First-principles data

Crystal; Symmetry; Theory; Result
Ta3WMo8; P1; r2SCAN meta-GGA; "states at the Fermi level per eV per atom of its element (Ta 5d) 0.33; states at the Fermi level per eV per atom of its element (W 5d) 0.30; states at the Fermi level per eV per atom of its element (Mo 4d) 0.36"
tetragonal Bi4Pt3PdSr2; P-4m2; r2SCAN+rVV10; "states at the Fermi level per eV per atom of its element (Sr 4d) 0.39; states at the Fermi level per eV per atom of its element (Pd 4d) 0.37; states at the Fermi level per eV per atom of its element (Pt 5d) 0.34; states at the Fermi level per eV per atom of its element (Bi 6s) 0.060; states at the Fermi level per eV per atom of its element (Bi 6p) 0.51"
Sr6MgCu2; Immm; r2SCAN meta-GGA; "states at the Fermi level per eV per atom of its element (Sr 4d) 0.92; states at the Fermi level per eV per atom of its element (Cu 3d) 0.048"
rhombohedral In2Mg3Li3; R3m; r2SCAN meta-GGA; "states at the Fermi level per eV per atom of its element (In 5s) 0.026; states at the Fermi level per eV per atom of its element (In 5p) 0.66"
rhombohedral Pd2SrGe; R-3m; r2SCAN meta-GGA; "states at the Fermi level per eV per atom of its element (Sr 4d) 0.33; states at the Fermi level per eV per atom of its element (Pd 4d) 0.28; states at the Fermi level per eV per atom of its element (Ge 4s) 0.040; states at the Fermi level per eV per atom of its element (Ge 4p) 0.71"
orthorhombic In2Sr3Ge; Cmcm; r2SCAN meta-GGA; "states at the Fermi level per eV per atom of its element (Sr 4d) 0.33; states at the Fermi level per eV per atom of its element (In 5s) 0.017; states at the Fermi level per eV per atom of its element (In 5p) 0.54; states at the Fermi level per eV per atom of its element (Ge 4s) 0.002; states at the Fermi level per eV per atom of its element (Ge 4p) 0.22"
monoclinic Cu7Ca3Si4; C2/m; r2SCAN meta-GGA; "states at the Fermi level per eV per atom of its element (Ca 3d) 0.32; states at the Fermi level per eV per atom of its element (Cu 3d) 0.085; states at the Fermi level per eV per atom of its element (Si 3p) 0.37"
monoclinic NpTl3Li2Se6; C2/m; r2SCAN+rVV10; "states at the Fermi level per eV per atom of its element (Tl 6s) 0.33; states at the Fermi level per eV per atom of its element (Tl 6p) 0.022; states at the Fermi level per eV per atom of its element (Np 6d) 0.13; states at the Fermi level per eV per atom of its element (Np 5f) 0.58; states at the Fermi level per eV per atom of its element (Se 4p) 0.34"
Co5Ge2; P63cm; r2SCAN meta-GGA; "states at the Fermi level per eV per atom of its element (Co 3d) 0.97; states at the Fermi level per eV per atom of its element (Ge 4s) 0.044; states at the Fermi level per eV per atom of its element (Ge 4p) 0.23"
monoclinic VCeOSe2; C2/m; r2SCAN meta-GGA; "states at the Fermi level per eV per atom of its element (Ce 5d) 0.063; states at the Fermi level per eV per atom of its element (Ce 4f) 2.36; states at the Fermi level per eV per atom of its element (V 3d) 1.01; states at the Fermi level per eV per atom of its element (O 2p) 0.054; states at the Fermi level per eV per atom of its element (Se 4p) 0.13"
tetragonal NiCoNb4; P4/mcc; r2SCAN meta-GGA; "states at the Fermi level per eV per atom of its element (Nb 4d) 1.04; states at the Fermi level per eV per atom of its element (Co 3d) 0.64; states at the Fermi level per eV per atom of its element (Ni 3d) 0.48"
tetragonal Au3CuTi4; P4mm; r2SCAN meta-GGA; "states at the Fermi level per eV per atom of its element (Ti 3d) 0.66; states at the Fermi level per eV per atom of its element (Cu 3d) 0.061; states at the Fermi level per eV per atom of its element (Au 5d) 0.049"